DFT results

PBEsol ΔSCF on r2SCAN+rVV10 geometries gives a surface O atom (bonded to 2 Al, and to Hf of the adsorbate; accepting an H bond from O; level with the adsorbate-free surface's top heavy atom) beside the adsorbed product of the step O-H* + HfI4 → O-HfI3* + HI on α-Al<sub>2</sub>O<sub>3</sub> (0001) (hydroxylated, bridging OH: 15.3 nm⁻²) (coverage 0.73 per nm²) (remark: its lab check passed, but had no case like this; the product may have lower forms) a core-level O 1s binding energy (from the vacuum level of the adsorbate-free surface, calibrated to one measured line) of 534.25 eV and a core-level O 1s binding-energy shift (relative to the substrate's own line) of -0.09 eV.